| Compound | Symmetry | Functional | Result |
|---|---|---|---|
| ScCu2Si2 | I4/mmm, tetragonal | r²SCAN | average QTAIM charge of Sc 1.59 e; average QTAIM charge of Cu -0.30 e; average QTAIM charge of Si -0.50 e |
| YMnO3 | P21/c, monoclinic | r²SCAN+U | average QTAIM charge of Y 2.23 e; average QTAIM charge of Mn 1.77 e; average QTAIM charge of O -1.33 e |
| BaLa5P6 | C2/m, monoclinic | r²SCAN+rVV10 | average QTAIM charge of Ba 1.31 e; average QTAIM charge of La 1.71 e; average QTAIM charge of P -1.65 e |
| MnCoGa2 | P4/mmm, tetragonal | r²SCAN | average QTAIM charge of Mn 0.44 e; average QTAIM charge of Co -0.21 e; average QTAIM charge of Ga -0.11 e |
| Ag(O2)F | Cmcm | r²SCAN+rVV10 | average QTAIM charge of Ag 0.84 e; average QTAIM charge of O -0.06 e; average QTAIM charge of F -0.72 e |
| LaAu4In3 | R-3m, rhombohedral | r²SCAN | average QTAIM charge of La 1.70 e; average QTAIM charge of Au -0.90 e; average QTAIM charge of In 0.63 e |
| Ba5Bi2Sb | Pbam, orthorhombic | r²SCAN+rVV10 | average QTAIM charge of Ba 1.14 e; average QTAIM charge of Bi -1.88 e; average QTAIM charge of Sb -1.91 e |
| W2MoTe2S4 | P3m1, trigonal | r²SCAN+rVV10 | average QTAIM charge of W 1.49 e; average QTAIM charge of Mo 0.58 e; average QTAIM charge of Te -0.27 e; average QTAIM charge of S -0.75 e |
| BaPt2O6 | P-31m, trigonal | r²SCAN | average QTAIM charge of Ba 1.71 e; average QTAIM charge of Pt 1.82 e; average QTAIM charge of O -0.89 e |
| Cs2PdI2Br2 | Pmm2 | r²SCAN+rVV10 | average QTAIM charge of Cs 0.83 e; average QTAIM charge of Pd 0.30 e; average QTAIM charge of I -0.41 e; average QTAIM charge of Br -0.57 e |
| YRh4Ga3 | R-3m, rhombohedral | r²SCAN | average QTAIM charge of Y 1.63 e; average QTAIM charge of Rh -0.77 e; average QTAIM charge of Ga 0.49 e |
| Ba3CaPdO6 | R-3c, rhombohedral | r²SCAN | average QTAIM charge of Ba 1.54 e; average QTAIM charge of Ca 1.52 e; average QTAIM charge of Pd 1.33 e; average QTAIM charge of O -1.25 e |